First-principles data

Mg2Cd4Te5S (space group Cm) by PBE+D3(BJ) (remark: doubtful: it includes the strain energy of another functional's geometry) => energy of mixing ΔE$_{mix}$ (reference states: MgCd$_{2}$S$_{3}$ and MgCd$_{2}$Te$_{3}$, both in space group Imm2) 2.801 meV atom⁻¹
MgCd$_{2}$Te$_{2}$S (space group #44) by r2SCAN => energy of mixing ΔE$_{mix}$ (reference states: MgCd$_{2}$S$_{3}$ and MgCd$_{2}$Te$_{3}$, both in space group Imm2) 9.612 meV atom⁻¹